First-principles data

CuScSSe (C2/m); GGA-PBEsol; directional harmonic mean hole mass ⟨1/m_h*⟩⁻¹: 0.312 mₑ; G_H: 34.45 GPa; VRH Young's modulus: 88.80 GPa; VRH Poisson's ratio: 0.289; polycrystalline longitudinal sound velocity: 4.895 km s⁻¹; aggregate shear-wave velocity V_S: 2.668 km s⁻¹
BeSrPH (P3m1), on the lattice of CaBePH; LDA; calculated E_g (direct): 1.957 eV